Task: estimate the r2SCAN+rVV10 result for NiSb7As24Te48 in P1, triclinic.
Answer: enthalpy of formation 0.0 eV atom⁻¹

Task: estimate the r2SCAN result for ZrTi2Te in I-4, tetragonal.
Answer: enthalpy of formation -0.4 eV atom⁻¹

Q: What does r2SCAN+U give for NiMnV4O12 in C2, monoclinic?
A: The enthalpy of formation is -2.2 eV atom⁻¹.

Q: What does r2SCAN+U give for Ca8La8MnFe8Sn7O48 in P1, triclinic?
A: The enthalpy of formation is -2.7 eV atom⁻¹.

Q: What does r2SCAN+rVV10 give for KPt6TlB2 in P6/mmm, hexagonal?
A: The enthalpy of formation is -0.2 eV atom⁻¹.

Q: What does PBEsol give for La4As3 in I-43d, cubic?
A: The enthalpy of formation is -1.3 eV atom⁻¹.

Task: estimate the r2SCAN result for Zn2SnSe4 in I-42m, tetragonal.
Answer: enthalpy of formation -0.7 eV atom⁻¹

Task: estimate the r2SCAN result for CuV2Te4 in Pm, monoclinic.
Answer: enthalpy of formation -0.4 eV atom⁻¹

Task: estimate the optB86b-vdW result for SnSb4Te7 in P-3m1, trigonal.
Answer: enthalpy of formation -0.1 eV atom⁻¹
Measurements on it find a formation enthalpy of -202.4 kJ/mol (298 K, EMF measurements).

Q: What does r2SCAN give for Mg2PtAl in P6_3/mmc, hexagonal?
A: The enthalpy of formation is -0.8 eV atom⁻¹.

Q: What does r2SCAN give for Sr2BiO4 in Pbam?
A: The enthalpy of formation is -2.3 eV atom⁻¹.

Task: estimate the r2SCAN result for LaMgGa3 in I-4m2, tetragonal.
Answer: enthalpy of formation -0.6 eV atom⁻¹

Q: What does r2SCAN give for Th4N3 in I4/mmm, tetragonal?
A: The enthalpy of formation is -1.4 eV atom⁻¹.

Task: estimate the r2SCAN result for Dy2Cu12Ga5 in R-3m.
Answer: enthalpy of formation -0.2 eV atom⁻¹

Task: estimate the r2SCAN result for HoIr in Pm-3m, cubic.
Answer: enthalpy of formation -1.0 eV atom⁻¹
As measured, it has a formation enthalpy of -161 kJ/mol, or -0.836 eV/atom (298 K, high temperature calorimetry).

Q: What does HSE06 give for InGaS3 in P6_1, hexagonal?
A: The enthalpy of formation is -0.8 eV atom⁻¹.

Q: What does r2SCAN give for stannite Cu2ZnGeSe4 in I-42m, tetragonal?
A: The enthalpy of formation is -0.4 eV atom⁻¹.

Q: What does OFR2 give for B2 MnZn in Pm-3m?
A: The enthalpy of formation is 0.0 eV atom⁻¹.

Task: estimate the r2SCAN+rVV10 result for CdSnSbAs in Cc, monoclinic.
Answer: enthalpy of formation -0.1 eV atom⁻¹

Q: What does r2SCANh give for Sr8Cu8BrF31 in Cm?
A: The enthalpy of formation is -3.1 eV atom⁻¹.

Q: What does r2SCAN give for Ca2Pd9As3 in C2/c, monoclinic?
A: The enthalpy of formation is -0.6 eV atom⁻¹.

Q: What does r2SCANh give for Ca7Ag16MgSe16 in P-3m1, trigonal?
A: The enthalpy of formation is -1.0 eV atom⁻¹.

Task: estimate the r2SCAN result for YPd5Au2 in I4/mmm.
Answer: enthalpy of formation -0.5 eV atom⁻¹

Task: estimate the r2SCAN+rVV10 result for TlTaSe3 in Pnma, orthorhombic.
Answer: enthalpy of formation -0.8 eV atom⁻¹